Calculated properties

- magnesium cadmium mercury telluride (MgCdHg2Te4) (R3m, rhombohedral), (11-20) slab, 4.6 Å film: WC calculated band gap 2.07 eV
- intermetallic Mo3Co (Pm-3n, cubic): AM05+SOC net magnetic moment 0.32 μB per atom